Relaxed structures from a DFT study of Al substituting for Ni at the (111) twin boundary in MnP-type NiSi

They can include metastable forms and reference structures, such as a clean host or a free molecule. Learned potentials proposed many of the starting structures, and made any amorphous part.

A slab (AlNi119Si120), relaxed in r2SCAN with the first 42 atoms held:
240
Lattice="10.3848 6.2326 0 -7.9396 6.2326 0 0 0 37.08" pbc="T T F"
Si -6.46 6.604 17.323
Si -0.352 6.603 17.323
Si 5.756 6.603 17.323
Ni -4.723 5.061 17.432
Ni 1.385 5.062 17.432
Ni 7.494 5.061 17.432
Si -2.501 4.282 17.643
Si 3.607 4.282 17.643
Si 1.776 10.515 17.643
Ni 2.162 2.571 17.686
Si -0.055 3.265 17.675
Ni 0.33 8.804 17.686
Ni 6.438 8.804 17.686
Si -1.886 9.498 17.675
Si 4.222 9.498 17.675
Si -4.05 7.264 17.844
Si 2.059 7.263 17.844
Si 8.167 7.263 17.844
Ni 0.085 1.333 18.978
Ni -0.811 5.036 18.977
Ni 5.298 5.035 18.977
Ni -1.746 7.565 18.978
Ni 4.362 7.565 18.978
Ni 3.466 11.268 18.977
Si -4.04 7.27 20.108
Si 2.068 7.269 20.108
Si 8.176 7.269 20.108
Ni 2.168 2.575 20.275
Si -0.048 3.268 20.272
Si -2.494 4.283 20.309
Si 3.614 4.283 20.309
Ni 0.337 8.808 20.275
Ni 6.445 8.808 20.275
Si -1.879 9.5 20.272
Si 4.229 9.5 20.272
Si 1.783 10.516 20.309
Ni -4.713 5.064 20.511
Ni 1.395 5.064 20.511
Ni 7.504 5.064 20.511
Si -6.449 6.605 20.629
Si -0.341 6.605 20.629
Si 5.767 6.605 20.629
Ni 3.17 7.314 6.436
Ni -1.002 0.991 6.471
Ni -2.821 7.306 6.649
Ni 4.403 5.207 6.694
Ni -1.622 4.835 6.785
Ni 2.515 11.188 6.801
Si -5.678 4.996 7.055
Si 0.518 5.29 7.143
Si 6.564 5.175 7.214
Si 4.55 3.135 7.342
Si 0.586 2.07 7.468
Si -1.837 2.78 7.472
Si 4.945 8.056 7.473
Si 2.488 9.112 7.495
Ni -3.991 3.539 7.602
Ni 2.227 3.653 7.581
Si -1.102 8.247 7.596
Al -5.012 7.479 7.733
Ni 0.348 9.912 7.663
Ni 7.113 7.325 7.871
Ni 1.027 7.41 7.859
Si -3.269 5.635 7.976
Si 2.76 5.87 8.043
Si 8.864 5.848 8.079
Ni -1.057 6.234 8.747
Ni -7.049 6.287 8.699
Ni -0.147 3.754 8.9
Ni 5.084 6.184 8.863
Ni 4.147 9.928 8.95
Ni 6.048 3.741 9.065
Ni 3.825 2.547 9.844
Si -4.025 4.02 9.786
Si 2.077 4.041 9.769
Si 0.323 10.308 9.843
Ni -2.264 2.538 9.916
Ni 2.022 8.776 9.92
Si 0.019 1.78 10.064
Si 0.622 6.989 10.092
Si 6.75 6.988 10.134
Si -1.845 7.966 10.129
Si 4.279 7.971 10.11
Ni -3.277 6.226 10.235
Si -5.504 6.99 10.203
Ni 2.863 6.216 10.309
Ni 9.001 6.251 10.329
Si -1.528 4.705 10.468
Si 4.579 4.664 10.522
Si 2.792 10.947 10.455
Ni -5.381 4.983 11.298
Ni 0.711 4.997 11.271
Ni 6.827 4.998 11.305
Ni 1.685 2.513 11.525
Ni -0.149 8.737 11.524
Ni 5.964 8.733 11.533
Si -2.162 2.826 12.202
Si 3.942 2.81 12.189
Si 2.116 9.054 12.203
Ni -0.445 1.307 12.428
Ni -2.279 7.52 12.434
Ni 3.828 7.523 12.434
Si -3.663 5.76 12.587
Si 2.429 5.758 12.601
Si 8.543 5.772 12.613
Si -0.032 6.75 12.661
Si 6.075 6.748 12.684
Si -6.142 6.757 12.685
Ni -1.425 4.987 12.788
Ni 4.678 4.98 12.81
Ni 2.849 11.221 12.782
Si 0.278 3.458 13.027
Si -1.556 9.68 13.033
Si 4.548 9.681 13.03
Ni -3.565 3.764 13.728
Ni 2.545 3.758 13.732
Ni 0.716 9.998 13.731
Ni -4.406 7.506 13.988
Ni 1.69 7.51 13.98
Ni 7.807 7.516 13.99
Si -0.322 1.56 14.726
Si -2.154 7.788 14.732
Si 3.949 7.786 14.729
Ni -6.543 6.265 14.98
Ni -0.436 6.264 14.98
Ni 5.67 6.264 14.986
Si -1.847 4.518 15.082
Si 4.259 4.517 15.089
Si 2.431 10.753 15.082
Si -4.309 5.503 15.17
Si 1.797 5.508 15.169
Si 7.904 5.507 15.172
Ni 0.406 3.722 15.307
Ni -1.428 9.954 15.311
Ni 4.679 9.954 15.307
Si 2.118 2.202 15.479
Si 0.284 8.435 15.477
Si 6.392 8.437 15.479
Ni -1.717 2.548 16.217
Ni -3.55 8.779 16.22
Ni 2.557 8.78 16.217
Ni -2.574 6.266 16.493
Ni 3.533 6.266 16.495
Ni 9.643 6.268 16.492
Ni -2.56 6.27 21.451
Ni 3.548 6.27 21.45
Ni 9.656 6.27 21.451
Ni -1.707 2.551 21.734
Ni -3.539 8.784 21.734
Ni 2.57 8.784 21.734
Si 2.128 2.2 22.477
Si 0.296 8.432 22.477
Si 6.405 8.433 22.477
Ni 0.418 3.721 22.634
Ni -1.413 9.954 22.634
Ni 4.695 9.954 22.634
Si -4.299 5.506 22.773
Si 1.809 5.506 22.773
Si 7.917 5.506 22.773
Si -1.832 4.523 22.87
Si 4.276 4.523 22.87
Si 2.445 10.756 22.87
Ni -6.535 6.266 22.979
Ni -0.427 6.266 22.978
Ni 5.681 6.266 22.978
Si -0.311 1.56 23.217
Si -2.143 7.792 23.217
Si 3.966 7.792 23.217
Ni -4.397 7.505 23.961
Ni 1.711 7.505 23.961
Ni 7.819 7.505 23.961
Ni -3.55 3.761 24.211
Ni 2.558 3.761 24.211
Ni 0.727 9.994 24.211
Si 0.297 3.451 24.923
Si -1.534 9.683 24.923
Si 4.574 9.683 24.923
Ni -1.416 4.989 25.171
Ni 4.691 4.988 25.172
Ni 2.86 11.221 25.171
Si -3.661 5.759 25.341
Si 2.447 5.759 25.341
Si 8.555 5.759 25.341
Si -6.113 6.742 25.293
Si -0.005 6.742 25.293
Si 6.103 6.742 25.293
Ni -0.422 1.29 25.507
Ni -2.254 7.523 25.507
Ni 3.854 7.523 25.507
Si -2.145 2.816 25.723
Si 3.963 2.816 25.723
Si 2.131 9.048 25.723
Ni 1.708 2.498 26.434
Ni -0.124 8.731 26.434
Ni 5.984 8.731 26.434
Ni -5.367 4.978 26.663
Ni 0.741 4.978 26.663
Ni 6.849 4.978 26.663
Si -1.504 4.681 27.48
Si 4.604 4.681 27.48
Si 2.773 10.914 27.48
Ni -3.214 6.213 27.619
Ni 2.894 6.213 27.619
Ni 9.002 6.213 27.619
Si 0.032 1.73 27.831
Si -1.8 7.962 27.831
Si 4.308 7.962 27.831
Si -5.476 6.952 27.868
Si 0.633 6.952 27.868
Si 6.741 6.952 27.867
Ni -2.243 2.5 27.986
Ni 3.865 2.5 27.986
Ni 2.034 8.732 27.986
Si -3.956 4.055 28.172
Si 2.152 4.055 28.173
Si 0.321 10.287 28.172
Ni -0.108 3.716 28.952
Ni 6 3.716 28.952
Ni 4.168 9.948 28.952
Ni -7.187 6.203 29.25
Ni -1.079 6.203 29.25
Ni 5.029 6.203 29.25
Si -3.225 5.888 30.006
Si 2.883 5.888 30.006
Si 8.992 5.888 30.006
Ni -5.086 7.359 30.095
Ni 1.022 7.359 30.094
Ni 7.13 7.359 30.094
Si -1.766 2.76 30.347
Si 4.342 2.76 30.347
Ni -3.908 3.616 30.337
Ni 2.2 3.616 30.338
Si 2.51 8.992 30.347
Ni 0.368 9.849 30.338
Si 0.617 1.974 30.392
Si -1.214 8.207 30.392
Si 4.894 8.207 30.392
Si -5.508 5.211 30.598
Si 0.6 5.211 30.598
Si 6.708 5.211 30.598
